## wurtzite GaN doped with 33.3% Lu on the cation sites, (0001) layer under equibiaxial strain of +2%, one Ga32Lu16N48 special quasi-random cell, domain-wall-free polarity inversion through the h-BN-like layered structure
LDA results
remark: the same calculation in r2SCAN+rVV10 missed its lab check; real films switch at far lower fields
intrinsic coercive field for forward switching, from the steepest slope of the energy path: 21.5 MV/cm
intrinsic coercive field from the maximum slope of the switching path, backward: 21.4 MV/cm

## polar o-phase Hf0.5Zr0.5O2 (Pca21, No. 29) with S at an anion-site fraction of 1.56%, no applied stress, Hf16Zr16O63S quasirandom supercell (one configuration), homogeneous reversal via polar-spacer layer interchange
r2SCAN results
remark: the same calculation in r2SCAN+rVV10 missed its lab check; another path to the same state is lower; real films switch at far lower fields
intrinsic coercive field for forward switching, from the steepest slope of the energy path: 11.1 MV/cm
intrinsic coercive field from the maximum slope of the switching path, backward: 11.5 MV/cm